Electrons in orthorhombic Ca2Si (Pnma) was studied in r2SCAN with spin–orbit coupling (remark: The undoped crystal's own electrons and holes change the coefficient by 10 μV/K or more up to 10¹⁸ per cm³ at 600 K and up to 10¹⁹ at 900 K, and the second set's often at heavier doping and lower temperature too. Those values hang on the gap, and on giving electrons and holes the same relaxation time. r2SCAN usually makes a gap too narrow. HSE06 gives these bands a gap of 0.71 eV), where its Seebeck coefficient at 300 K (doping 1e+18 per cm³) equals -371 μV/K, its Seebeck coefficient at 300 K (doping 1e+19 per cm³) equals -184 μV/K, its Seebeck coefficient at 300 K (doping 1e+20 per cm³) equals -76 μV/K and its Seebeck coefficient at 300 K (doping 1e+21 per cm³) equals -36 μV/K.
Free carriers (electrons) in AgReO4 (silver rhenium oxide) (I41/a) was studied in r2SCAN with spin–orbit coupling, where its Seebeck coefficient at 300 K (doping 1e+18 per cm³) equals -580 μV/K, its Seebeck coefficient at 300 K (doping 1e+19 per cm³) equals -383 μV/K, its Seebeck coefficient at 300 K (doping 1e+20 per cm³) equals -195 μV/K and its Seebeck coefficient at 300 K (doping 1e+21 per cm³) equals -54 μV/K.
Holes in Ca2ScTaO6 (P21/c) was studied in HSE06 with spin–orbit coupling, where its Seebeck coefficient at 300 K (doping 1e+18 per cm³) equals 645 μV/K, its Seebeck coefficient at 300 K (doping 1e+19 per cm³) equals 448 μV/K, its Seebeck coefficient at 300 K (doping 1e+20 per cm³) equals 265 μV/K and its Seebeck coefficient at 300 K (doping 1e+21 per cm³) equals 135 μV/K.
Free carriers (electrons) in ordered Hg0.5Zn0.5O (R-3m) was studied in r2SCAN with spin–orbit coupling (remark: The undoped crystal's own electrons and holes change the coefficient by 10 μV/K or more up to 10¹⁸ per cm³ at 900 K, and the second set's often at heavier doping and lower temperature too. Those values hang on the gap, and on giving electrons and holes the same relaxation time. r2SCAN usually makes a gap too narrow. HSE06 gives these bands a gap of 2.28 eV), where its Seebeck coefficient at 300 K (doping 1e+18 per cm³) equals -376 μV/K, its Seebeck coefficient at 300 K (doping 1e+19 per cm³) equals -188 μV/K and its Seebeck coefficient at 300 K (doping 1e+20 per cm³) equals -57 μV/K.
P-type carriers in KNO3-IV was studied in HSE06 with spin–orbit coupling (remark: The holes are so heavy that they may hop rather than move in bands, which the calculation assumes), where its Seebeck coefficient at 300 K (doping 1e+18 per cm³) equals 795 μV/K, its Seebeck coefficient at 300 K (doping 1e+19 per cm³) equals 597 μV/K, its Seebeck coefficient at 300 K (doping 1e+20 per cm³) equals 399 μV/K and its Seebeck coefficient at 300 K (doping 1e+21 per cm³) equals 204 μV/K.
Free carriers (electrons) in BaNb2O6 (barium niobium oxide) (Pbam) was studied in HSE06 with spin–orbit coupling, where its Seebeck coefficient at 300 K (doping 1e+18 per cm³) equals -562 μV/K, its Seebeck coefficient at 300 K (doping 1e+19 per cm³) equals -365 μV/K, its Seebeck coefficient at 300 K (doping 1e+20 per cm³) equals -183 μV/K and its Seebeck coefficient at 300 K (doping 1e+21 per cm³) equals -75 μV/K.
Within HSE06 with spin–orbit coupling, free carriers (electrons) in Ge(SO4)2 (C2/c) is found to have a Seebeck coefficient at 300 K (doping 1e+18 per cm³) of -504 μV/K, a Seebeck coefficient at 300 K (doping 1e+19 per cm³) of -308 μV/K, a Seebeck coefficient at 300 K (doping 1e+20 per cm³) of -134 μV/K and a Seebeck coefficient at 300 K (doping 1e+21 per cm³) of -47 μV/K.
Within r2SCAN with spin–orbit coupling, free carriers (electrons) in Cs3CdH5 (cesium cadmium hydride) (I4/mcm) is found to have a Seebeck coefficient at 300 K (doping 1e+18 per cm³) of -575 μV/K, a Seebeck coefficient at 300 K (doping 1e+19 per cm³) of -378 μV/K, a Seebeck coefficient at 300 K (doping 1e+20 per cm³) of -188 μV/K and a Seebeck coefficient at 300 K (doping 1e+21 per cm³) of -51 μV/K.
P-type carriers in ordered AgInTe1.5Se0.5 (C2) was studied in r2SCAN with spin–orbit coupling (remark: The undoped crystal's own electrons and holes change the coefficient by 10 μV/K or more up to 10¹⁸ per cm³ at 600 K and up to 10¹⁹ at 900 K, and the second set's often at heavier doping and lower temperature too. Those values, of which some even have their sign reversed, hang on the gap, and on giving electrons and holes the same relaxation time. r2SCAN usually makes a gap too narrow. HSE06 gives these bands a gap of 0.79 eV), where its Seebeck coefficient at 300 K (doping 1e+18 per cm³) equals 419 μV/K, its Seebeck coefficient at 300 K (doping 1e+19 per cm³) equals 241 μV/K, its Seebeck coefficient at 300 K (doping 1e+20 per cm³) equals 111 μV/K and its Seebeck coefficient at 300 K (doping 1e+21 per cm³) equals 36 μV/K.
Free carriers (electrons) in Cs2Hg3Ge2S8 (P-1) was studied in r2SCAN with spin–orbit coupling, where its Seebeck coefficient at 300 K (doping 1e+18 per cm³) equals -371 μV/K, its Seebeck coefficient at 300 K (doping 1e+19 per cm³) equals -184 μV/K, its Seebeck coefficient at 300 K (doping 1e+20 per cm³) equals -63 μV/K and its Seebeck coefficient at 300 K (doping 1e+21 per cm³) equals -27 μV/K.
Free carriers (electrons) in Ba2LuTaO6 (barium lutetium tantalum oxide) (Fm-3m) was studied in r2SCAN with spin–orbit coupling, where its Seebeck coefficient at 300 K (doping 1e+18 per cm³) equals -537 μV/K, its Seebeck coefficient at 300 K (doping 1e+19 per cm³) equals -342 μV/K, its Seebeck coefficient at 300 K (doping 1e+20 per cm³) equals -169 μV/K and its Seebeck coefficient at 300 K (doping 1e+21 per cm³) equals -70 μV/K.
Free carriers (electrons) in Ga2SiSe (I-42d) was studied in HSE06 with spin–orbit coupling, where its Seebeck coefficient at 300 K (doping 1e+18 per cm³) equals -462 μV/K, its Seebeck coefficient at 300 K (doping 1e+19 per cm³) equals -272 μV/K, its Seebeck coefficient at 300 K (doping 1e+20 per cm³) equals -123 μV/K and its Seebeck coefficient at 300 K (doping 1e+21 per cm³) equals -46 μV/K.
Within r2SCAN with spin–orbit coupling, free carriers (electrons) in CdSb-type ZnSb (remark: The undoped crystal's own electrons and holes change the coefficient by 10 μV/K or more up to 10¹⁹ per cm³ at 600 K and up to 10¹⁹ at 900 K, and the second set's often at heavier doping and lower temperature too. Those values hang on the gap, and on giving electrons and holes the same relaxation time. r2SCAN usually makes a gap too narrow. HSE06 gives these bands a gap of 0.57 eV) is found to have a Seebeck coefficient at 300 K (doping 1e+18 per cm³) of -446 μV/K, a Seebeck coefficient at 300 K (doping 1e+19 per cm³) of -254 μV/K, a Seebeck coefficient at 300 K (doping 1e+20 per cm³) of -98 μV/K and a Seebeck coefficient at 300 K (doping 1e+21 per cm³) of -43 μV/K.
Holes in FeSi (Pm-3m) was studied in r2SCAN with spin–orbit coupling (remark: The undoped crystal's own electrons and holes change the coefficient by 10 μV/K or more up to 10²¹ per cm³ at 300 K, up to 10²¹ at 600 K and up to 10²¹ at 900 K, and the second set's often at heavier doping and lower temperature too. Those values hang on the overlap, and on giving electrons and holes the same relaxation time), where its Seebeck coefficient at 300 K (doping 1e+18 per cm³) equals 17 μV/K, its Seebeck coefficient at 300 K (doping 1e+19 per cm³) equals 18 μV/K, its Seebeck coefficient at 300 K (doping 1e+20 per cm³) equals 20 μV/K and its Seebeck coefficient at 300 K (doping 1e+21 per cm³) equals 19 μV/K.
Within HSE06 with spin–orbit coupling, p-type carriers in BaZrGe2O7 (C2) is found to have a Seebeck coefficient at 300 K (doping 1e+18 per cm³) of 664 μV/K, a Seebeck coefficient at 300 K (doping 1e+19 per cm³) of 466 μV/K, a Seebeck coefficient at 300 K (doping 1e+20 per cm³) of 275 μV/K and a Seebeck coefficient at 300 K (doping 1e+21 per cm³) of 121 μV/K.
Within r2SCAN with spin–orbit coupling, p-type carriers in BaP4Te2 (Pnma) (remark: The undoped crystal's own electrons and holes change the coefficient by 10 μV/K or more up to 10¹⁸ per cm³ at 900 K, and the second set's often at heavier doping and lower temperature too. Those values hang on the gap, and on giving electrons and holes the same relaxation time. r2SCAN usually makes a gap too narrow. HSE06 gives these bands a gap of 1.64 eV) is found to have a Seebeck coefficient at 300 K (doping 1e+18 per cm³) of 582 μV/K, a Seebeck coefficient at 300 K (doping 1e+19 per cm³) of 384 μV/K, a Seebeck coefficient at 300 K (doping 1e+20 per cm³) of 192 μV/K and a Seebeck coefficient at 300 K (doping 1e+21 per cm³) of 35 μV/K.
Within r2SCAN with spin–orbit coupling, electrons in CaYAlO4 (I4mm) is found to have a Seebeck coefficient at 300 K (doping 1e+18 per cm³) of -428 μV/K, a Seebeck coefficient at 300 K (doping 1e+19 per cm³) of -236 μV/K and a Seebeck coefficient at 300 K (doping 1e+20 per cm³) of -81 μV/K.
Within r2SCAN with spin–orbit coupling, free carriers (electrons) in rutile TiO2 is found to have a Seebeck coefficient at 300 K (doping 1e+18 per cm³) of -710 μV/K, a Seebeck coefficient at 300 K (doping 1e+19 per cm³) of -513 μV/K, a Seebeck coefficient at 300 K (doping 1e+20 per cm³) of -324 μV/K and a Seebeck coefficient at 300 K (doping 1e+21 per cm³) of -154 μV/K.
Electrons in La2H5 (I41/amd) was studied in HSE06 with spin–orbit coupling, where its Seebeck coefficient at 300 K (doping 1e+18 per cm³) equals -3 μV/K, its Seebeck coefficient at 300 K (doping 1e+19 per cm³) equals -3 μV/K, its Seebeck coefficient at 300 K (doping 1e+20 per cm³) equals -3 μV/K and its Seebeck coefficient at 300 K (doping 1e+21 per cm³) equals -6 μV/K.
Within r2SCAN with spin–orbit coupling, free carriers (electrons) in Hf2TiNi2Pd2As4 (Pm) (remark: The undoped crystal's own electrons and holes change the coefficient by 10 μV/K or more up to 10²⁰ per cm³ at 300 K, up to 10²¹ at 600 K and up to 10²¹ at 900 K, and the second set's often at heavier doping and lower temperature too. Those values hang on the overlap, and on giving electrons and holes the same relaxation time. r2SCAN can close a real gap. HSE06 gives these bands no gap) is found to have a Seebeck coefficient at 300 K (doping 1e+18 per cm³) of 0 μV/K, a Seebeck coefficient at 300 K (doping 1e+19 per cm³) of -1 μV/K, a Seebeck coefficient at 300 K (doping 1e+20 per cm³) of -11 μV/K and a Seebeck coefficient at 300 K (doping 1e+21 per cm³) of -55 μV/K.
Within HSE06 with spin–orbit coupling, free carriers (electrons) in Cu2ZrTeSe2 (C2/m) is found to have a Seebeck coefficient at 300 K (doping 1e+18 per cm³) of -476 μV/K, a Seebeck coefficient at 300 K (doping 1e+19 per cm³) of -281 μV/K, a Seebeck coefficient at 300 K (doping 1e+20 per cm³) of -114 μV/K and a Seebeck coefficient at 300 K (doping 1e+21 per cm³) of -10 μV/K.
P-type carriers in Ga5As3S3 (Pmm2) was studied in r2SCAN with spin–orbit coupling, where its Seebeck coefficient at 300 K (doping 1e+18 per cm³) equals 442 μV/K, its Seebeck coefficient at 300 K (doping 1e+19 per cm³) equals 244 μV/K, its Seebeck coefficient at 300 K (doping 1e+20 per cm³) equals 64 μV/K and its Seebeck coefficient at 300 K (doping 1e+21 per cm³) equals 31 μV/K.
P-type carriers in ZnIn2Se2S2 (P1) was studied in HSE06 with spin–orbit coupling, where its Seebeck coefficient at 300 K (doping 1e+18 per cm³) equals 462 μV/K, its Seebeck coefficient at 300 K (doping 1e+19 per cm³) equals 271 μV/K, its Seebeck coefficient at 300 K (doping 1e+20 per cm³) equals 122 μV/K and its Seebeck coefficient at 300 K (doping 1e+21 per cm³) equals 54 μV/K.
Free carriers (electrons) in Ba9Ge4O (I4/m) was studied in HSE06 with spin–orbit coupling, where its Seebeck coefficient at 300 K (doping 1e+18 per cm³) equals -295 μV/K, its Seebeck coefficient at 300 K (doping 1e+19 per cm³) equals -154 μV/K, its Seebeck coefficient at 300 K (doping 1e+20 per cm³) equals -86 μV/K and its Seebeck coefficient at 300 K (doping 1e+21 per cm³) equals -28 μV/K.
Within r2SCAN with spin–orbit coupling, electrons in TbCu4In (F-43m) (remark: The undoped crystal's own electrons and holes change the coefficient by 10 μV/K or more up to 10²⁰ per cm³ at 300 K, up to 10²⁰ at 600 K and up to 10²⁰ at 900 K, and the second set's often at heavier doping and lower temperature too. Those values, of which some even have their sign reversed, hang on the overlap, and on giving electrons and holes the same relaxation time. r2SCAN can close a real gap. In the DFT code and without spin-orbit coupling, HSE06 gives these bands no gap) is found to have a Seebeck coefficient at 300 K (doping 1e+18 per cm³) of 11 μV/K, a Seebeck coefficient at 300 K (doping 1e+19 per cm³) of 7 μV/K, a Seebeck coefficient at 300 K (doping 1e+20 per cm³) of -28 μV/K and a Seebeck coefficient at 300 K (doping 1e+21 per cm³) of -31 μV/K.
P-type carriers in tetragonal SrC2 (I4/mmm) was studied in HSE06 with spin–orbit coupling, where its Seebeck coefficient at 300 K (doping 1e+18 per cm³) equals 695 μV/K, its Seebeck coefficient at 300 K (doping 1e+19 per cm³) equals 497 μV/K, its Seebeck coefficient at 300 K (doping 1e+20 per cm³) equals 301 μV/K and its Seebeck coefficient at 300 K (doping 1e+21 per cm³) equals 125 μV/K.
Holes in PtAlTaO6 (P42nm) was studied in HSE06 with spin–orbit coupling, where its Seebeck coefficient at 300 K (doping 1e+18 per cm³) equals 745 μV/K, its Seebeck coefficient at 300 K (doping 1e+19 per cm³) equals 547 μV/K, its Seebeck coefficient at 300 K (doping 1e+20 per cm³) equals 348 μV/K and its Seebeck coefficient at 300 K (doping 1e+21 per cm³) equals 149 μV/K.
Within HSE06 with spin–orbit coupling, free carriers (electrons) in BaTi4O9 (barium titanium oxide) (Pmmn) is found to have a Seebeck coefficient at 300 K (doping 1e+18 per cm³) of -609 μV/K, a Seebeck coefficient at 300 K (doping 1e+19 per cm³) of -411 μV/K, a Seebeck coefficient at 300 K (doping 1e+20 per cm³) of -221 μV/K and a Seebeck coefficient at 300 K (doping 1e+21 per cm³) of -75 μV/K.
Within HSE06 with spin–orbit coupling, p-type carriers in O3-NaRhO2 (R-3m) is found to have a Seebeck coefficient at 300 K (doping 1e+18 per cm³) of 786 μV/K, a Seebeck coefficient at 300 K (doping 1e+19 per cm³) of 588 μV/K, a Seebeck coefficient at 300 K (doping 1e+20 per cm³) of 390 μV/K and a Seebeck coefficient at 300 K (doping 1e+21 per cm³) of 193 μV/K.
Within r2SCAN with spin–orbit coupling, p-type carriers in In2SnSe (indium tin selenide) (I-42d) (remark: The undoped crystal's own electrons and holes change the coefficient by 10 μV/K or more up to 10¹⁹ per cm³ at 300 K, up to 10²⁰ at 600 K and up to 10²⁰ at 900 K, and the second set's often at heavier doping and lower temperature too. Those values, of which some even have their sign reversed, hang on the gap, and on giving electrons and holes the same relaxation time. r2SCAN can close a real gap) is found to have a Seebeck coefficient at 300 K (doping 1e+18 per cm³) of -36 μV/K, a Seebeck coefficient at 300 K (doping 1e+19 per cm³) of 141 μV/K, a Seebeck coefficient at 300 K (doping 1e+20 per cm³) of 126 μV/K and a Seebeck coefficient at 300 K (doping 1e+21 per cm³) of 68 μV/K.
Free carriers (electrons) in chalcopyrite In0.5Ga0.5P was studied in HSE06 with spin–orbit coupling, where its Seebeck coefficient at 300 K (doping 1e+18 per cm³) equals -215 μV/K, its Seebeck coefficient at 300 K (doping 1e+19 per cm³) equals -73 μV/K and its Seebeck coefficient at 300 K (doping 1e+20 per cm³) equals -91 μV/K.
Free carriers (electrons) in cubic perovskite NdAlO3 was studied in HSE06, where its Seebeck coefficient at 300 K (doping 1e+18 per cm³) equals -437 μV/K, its Seebeck coefficient at 300 K (doping 1e+19 per cm³) equals -244 μV/K and its Seebeck coefficient at 300 K (doping 1e+20 per cm³) equals -86 μV/K.